DFT results

Formula & System & Theory & Remark & Log10 of the uptake rate on Mo(110) over that on SiO2 (150 °C) & Log10 of the uptake rate on Mo(110) over that on SiO2 (250 °C) & Log10 of the uptake rate on Mo(110) over that on SiO2 (350 °C) \\
\hline
bare Mo(110) versus amorphous SiO2 with 4.1 OH per nm² & initial uptake of Mo(CO)6 after the inhibitor ethanol (100 Pa; a full layer wherever it stays), precursor at 10 Pa & transition-state theory on r²SCAN+rVV10 (no better than guessing on published processes) & this method missed its lab check on sticking probabilities; first steps on ideal surfaces, not a film's selectivity; one patch of a glass that a learned potential made; the slab has a lower form; this approach missed its lab check on selectivity; uptake on Mo(110) is rough & -12.8 & -10.9 & -9.6 \\